DFT results

At the r2SCAN on HSE06 geometries level, a Ca substitutional on Zr adjacent to a Cl substitutional on O in monoclinic zirconium dioxide (P2_1/c) (charge -2, spin 1/2, on the O site with 3 Zr at a mean 2.09 Å, about C1 symmetry, nucleus: Zr with 6 O at 2.05 to 2.29 Å and 1 Cl at 2.47 Å, with the most spin) (remark: hardly checked against measurements for such a metal; the orbital term is left out, and may be large; the isotropic part lacks core polarization; in a test radical the isotropic part was over 25% off the all-electron value) shows a ⁹¹Zr anisotropic hyperfine coupling constant b (A∥ = a + 2b) of -7.98 MHz.

At the PBEsol on HSE06 geometries level, a Sc substitutional on Hf adjacent to a W substitutional on Hf in HZO (HfZrO4) (Pc) (polar orthorhombic phase, Hf and Zr in alternate (001) planes, charge 0, spin 1/2, about C1 symmetry, nucleus: Zr with 7 O at 2.03 to 2.27 Å, 3.41 Å from the atom with the most spin) (remark: hardly checked against measurements for such a metal; the isotropic part lacks core polarization) shows a ⁹¹Zr anisotropic hyperfine coupling constant b (A∥ = a + 2b) of -0.86 MHz.